{"compound": "Mg substituting for Al at the Σ5 (310)[001] symmetric tilt grain boundary in L12 Al3Sc", "system": "0.95 at/nm² of solute", "method": "DFT (PBEsol)", "remark": "not checked against measurements", "segregation energy at the most favourable site relative to the corresponding bulk Al3Sc site, negative if bound [eV]": -0.32}
{"compound": "amorphous Ta3N5", "system": "reaction Ta-N + NH3 → Ta-NH2 + H-N of one molecule with one Ta-N bond, mean over 3 typical bonds", "method": "r²SCAN on r²SCAN+rVV10 geometries", "remark": "the same calculation in r2SCAN+rVV10 missed its lab check on reaction energies; a learned potential made the glass; the search is unsure in glasses with a metal; at some sites the attacked bond doesn't fully break; at some sites the search may have missed a lower form", "ΔE_rxn (vs. free molecule + empty glass, negative = favourable) [eV]": 1.77}
{"compound": "a-InZnO (In:Zn = 1:3)", "system": "O atom (bonded to 2 In and 2 Zn; 2.83 Å from the defect) at an O vacancy (charge 0; the missing O was bonded to 2 In and 2 Zn; nearest metals In at 1.5 Å, In at 2.0 Å, Zn at 2.5 Å, Zn at 2.9 Å and Zn at 3.0 Å)", "method": "HSE06 on r²SCAN geometries", "remark": "such values missed their lab check; a learned potential made the glass; includes a lasting rearrangement of the glass", "oxygen-17 quadrupolar coupling C_Q [MHz]": -3.44}
{"compound": "2H-molybdenum ditelluride", "system": "Sc_{Mo}", "method": "HSE06 hybrid DFT", "d_min(Sc–Te), q = -3 [angstrom]": 2.80, "Sc dopant offset from the lattice site at q = -3 [angstrom]": 0.01}
{"compound": "bare Cu(111)", "system": "surface Cu atom (bonded to 9 Cu, and to 2 Co of the adsorbate; level with the adsorbate-free surface's top heavy atom) beside the adsorbed product of the step CCTBA → CO* + C11H10Co2O5* (CCTBA dissociates at its Co-C bond), coverage 1.14 per nm²", "method": "PBEsol ΔSCF on r²SCAN+rVV10 geometries", "remark": "its lab check passed, but had no case like this; the product may have lower forms", "Cu 2p3/2 core-level binding energy relative to EF (calibrated against one experimental peak) [eV]": 932.65, "Cu 2p3/2 core-level shift with respect to the substrate line [eV]": -0.16}
{"compound": "Ga interstitial in a-Al3O3N", "system": "total charge +2, EF halfway between the band edges, sample mean over cells with the metal at each cell's lowest-energy site", "method": "HSE06 on r²SCAN geometries", "remark": "not checked against measurements; a learned potential made the glass", "solution energy relative to a free gallium atom [eV]": -0.99}
{"compound": "alpha-WB", "space_group": "I41/amd", "system": "averaged over orientations, single crystal with fully diffuse surfaces", "method": "PBEsol + a Boltzmann size-effect model", "remark": "not checked against measurements; its bulk resistivity comes from a calculation that missed its lab check", "295 K resistivity of a 5 nm-thick film [μΩ·cm]": 25.9, "295 K resistivity of a 10 nm-thick film [μΩ·cm]": 20.7, "295 K resistivity of a 20 nm-thick film [μΩ·cm]": 17.9, "295 K resistivity of a 50 nm-thick film [μΩ·cm]": 16.4}
{"compound": "diamond cubic silicon", "space_group": "Fd-3m, cubic", "system": "Te_{Si}, uncharged defects, concentration 1×10^20 cm^-3", "method": "PBEsol (partly with r²SCAN force constants) + T-matrix and Boltzmann transport", "remark": "the same calculation in r2SCAN missed its lab check; rough, as its electronic state depends on the k-points; sensitive to a small gap between the defect's levels", "suppression of the phonon thermal conductivity at 300 K [%]": 63, "added lattice thermal resistivity Δ(1/κL) at 300 K [m K/kW]": 13}
{"compound": "Si on Zn's site with added H near the interface of amorphous Al2O3 on ZnO(11-20)", "system": "distance from interface 1 into the ZnO: 2.4 Å", "method": "r2SCAN meta-GGA", "remark": "one site in one model; this method missed its lab check", "O-H bond length, charge state +3 [angstrom]": 0.982, "harmonic ν(O-H) at charge state +3 [1/cm]": 3373, "anharmonic O-H stretch wavenumber, charge state +3 [1/cm]": 3095, "harmonic O-D stretch wavenumber at charge state +3 [1/cm]": 2456, "anharmonic O-D LVM wavenumber, q = +3 [1/cm]": 2309}
{"compound": "InGaZnO4 in the amorphous state", "system": "reaction Ga-O + HBr → Ga-Br + H-O of one molecule with one Ga-O bond, one reaction site chosen for a low transition state: 2 Å bond, attacked Ga 5-fold coordinated by O, leaving O linked to 2 Ga and 2 In, making angles of 93°, 100° and 121° with the bond", "method": "r²SCAN+rVV10", "remark": "this method missed its lab check on reaction energies; a learned potential made the glass; other bonds change too; the search is unsure in glasses with a metal; the molecule falls apart with no barrier; the attacked bond doesn't fully break; includes a lasting rearrangement of the glass", "ΔE_rxn (vs. free molecule + empty glass, negative = favourable) [eV]": -0.67}
{"compound": "AlN (wurtzite), Ca content 16.7% and Zr content 16.7% of cation sites", "system": "(0001) layer, +1% biaxial strain, one quasi-random Al32Ca8Zr8N48 structure, lowest polarization-inversion path found with no constraint on the path, 48 formula units", "method": "r²SCAN+rVV10", "remark": "not checked against measurements", "ferroelectric switching barrier [meV per formula unit]": 41.4}
{"compound": "bare CaO(100)", "system": "reaction Ca* + Htfac(g) → Ca(tfac)* + H* (on O) (tfac = trifluoroacetylacetonate) at a top Ca atom (originally bonded to 5 O), 1.37 nm² cell", "method": "RPBE//r²SCAN+rVV10", "remark": "not checked against measurements", "reaction energy for uptake of the ligand [eV]": -1.15}
{"compound": "RhSi", "space_group": "Pnma", "system": "interstitial Ar, most stable site, Ar taken from Ar gas", "method": "PBEsol on rescaled r²SCAN geometries", "remark": "not checked against measurements; the small cell strains the interstitial, raising its energy", "heat of solution without zero-point correction [eV]": 9.03, "solution energy including r2SCAN zero-point energy [eV]": 9.08}
{"compound": "Co interstitial in a-TiSi2O6", "system": "total charge -1, EF halfway between the band edges, sample mean over cells with the metal at each cell's lowest-energy site", "method": "DD-PBE0 on r²SCAN geometries", "remark": "not checked against measurements; a learned potential made the glass; an electronic state is unsure; charge or spin leaves the guest in some cells; this method may prefer other sites", "solution energy relative to a free cobalt atom [eV]": 0.84}
{"compound": "2H-MoS2 (P63/mmc) with Sb on 6.25% of the S sites (2.3×10²¹ cm⁻³)", "system": "bulk layered crystal, periodic array of neutral dopants, at the undoped r2SCAN+rVV10 lattice, no spin-orbit coupling", "method": "TASK on r²SCAN+rVV10 geometries", "remark": "not checked against measurements; its carriers are neither clearly free nor bound", "energy of the conduction valley at K relative to the valley between Γ and K (undoped host) [eV]": -0.072}
{"compound": "a-InZnO (In:Zn = 2:1)", "system": "O atom (neighbours In at 2.07 Å (which has 5 O), In at 2.14 Å (6 O), In at 2.20 Å (6 O)), quenched sample no. 5, free of defects, convolved with a 1 eV broadening function, energies calibrated on the observed peak of ZnO", "method": "r²SCAN with a full core hole", "remark": "not checked against measurements; a learned potential made the glass", "X-ray absorption cross-section σ at O K-edge peak 1 of 2 [Mb]": 1.02, "oxygen K-edge photoabsorption cross section at peak 2 of 2 [Mb]": 0.61}
{"compound": "O interstitial in the interfacial region of Al2O3 on As-terminated (001) In0.5Ga0.5As", "system": "0.4 Å into the In0.5Ga0.5As from interface 1, the upper As-terminated (001) face of In0.5Ga0.5As against Al2O3, bonded to 3 Al at charge 0, bonded to 3 Al at charge -2, Fermi level at the VBM of In0.5Ga0.5As, against O2 molecules", "method": "r2SCAN meta-GGA", "remark": "one site in one model; the defect moves or rebonds away from this site; its depth differs with its charge; not checked against measurements", "formation energy of the -1 charge state [eV]": -4.10, "formation energy of the -2 charge state [eV]": -3.79}
{"compound": "rutile titanium dioxide", "space_group": "P42/mnm, tetragonal", "system": "Ru_{Ti}, charge 0, spin 1, about D2h symmetry, nucleus: Ti with 6 O at 1.91 to 1.99 Å, 3.59 Å from the atom with the most spin, mean of 4 alike", "method": "PBEsol on HSE06 geometries", "local spin population from Voronoi analysis [electrons]": 0.018}
{"compound": "(2×2)-O/Ru(0001), 0.25 ML in hcp hollow sites", "system": "band of the antisymmetric Ru-O stretch of O bonded to Hf and three Ru (2 modes per cell) at the reacting site after the step Hf(NMe2)4 → Hf(NMe2)3* + NMe2*, in-plane cell area of 1.0 nm²", "method": "r²SCAN+rVV10", "remark": "not checked against measurements; the product may have lower forms", "IR band intensity per simulation cell (electric field along the surface normal) [km/mol]": 1.1}
{"compound": "amorphous multicomponent oxide with In, Ga and Zn cations in a mole ratio of 1:2:1", "system": "In atom (neighbours O at 2.08, 2.15, 2.19, 2.42 and 2.61 Å; H at 1.75 Å; nearest metal Ga at 2.99 Å; 1.75 Å from the defect) at interstitial H (charge -1; as H on metal; nearest metals In at 1.7 Å, Ga at 1.8 Å, Ga at 2.5 Å, Zn at 3.1 Å and Ga at 3.4 Å)", "method": "LAK on r²SCAN geometries", "remark": "such values missed their lab check, which had only other elements; a learned potential made the glass; usually not the lowest form at this charge; includes a lasting rearrangement of the glass", "QCC C_Q for In-115 [MHz]": -409, "EFG tensor asymmetry": 0.77}
{"compound": "amorphous multicomponent oxide with In, Ga and Zn cations in a mole ratio of 2:1:2", "system": "O atom (bonded to 1 In, 1 Ga and 1 Zn; 2.26 Å from the defect) at an O vacancy (charge +2; the missing O was bonded to 2 In, 1 Ga and 1 Zn; nearest metals Ga at 2.1 Å, Zn at 2.4 Å, In at 2.4 Å, In at 2.7 Å and Ga at 3.0 Å)", "method": "r2SCAN meta-GGA", "remark": "not checked against measurements; a learned potential made the glass; includes a lasting rearrangement of the glass; without the cell's charged background, about 0.2 eV higher per unit of positive charge; with the core hole its sign may differ", "initial-state O 1s binding energy relative to the average for oxygen in the defect-free film [eV]": 0.39, "initial-state O 1s core-level binding energy shift relative to the same atom in the defect-free structure [eV]": 0.36}
{"compound": "solution-phase reaction CH3C(O)OOH + SiH2(NH2)2 → CH3COOH + SiH(OH)(NH2)2 (solvent: water)", "system": "1 mol dm⁻³ in pure water, undissociated forms, no explicit solvent", "method": "r²SCAN-D4/SMD//B3LYP-D4", "remark": "checked against only a few measurements", "Gibbs free energy change for the reaction at 25 °C [kJ/mol]": -438.0}
{"compound": "hydroxylated wurtzite ZnO(0001) surface with 5.6 OH per nm² in bridge sites", "system": "C atom (in C2H5OZn; bonded to 3 H and C) of the adsorbed product of the step O-ZnEt* + N2O → O-Zn(OEt)* + N2 (earlier: ZnEt2 binds at O-H and loses Et as C2H6), adsorbate coverage of 0.92 per nm²", "method": "HSE06 ΔSCF on r²SCAN+rVV10 geometries", "remark": "its lab check passed, but had no case like this; the slab has an unscreened polarization field; the slab's own field lowers the top's lines by roughly 0.2 eV against the substrate's; the product may have lower forms", "C 1s core ionization energy (relative to the vacuum level of the surface with no adsorbate, calibrated using one experimental peak) [eV]": 288.01}
{"compound": "zinc-blende GaP", "space_group": "F-43m", "system": "Ga on P's site, charge 0, spin 1, about C3v symmetry, nucleus: Ga with 4 Ga at 2.35 to 2.50 Å, part of the defect and with the most spin", "method": "PBEsol on HSE06 geometries", "remark": "the ground state is unsure; the isotropic part lacks core polarization", "⁶⁹Ga isotropic hyperfine coupling [MHz]": -22.0, "⁶⁹Ga anisotropic hyperfine parameter b (A∥ = a + 2b) [MHz]": -37.6}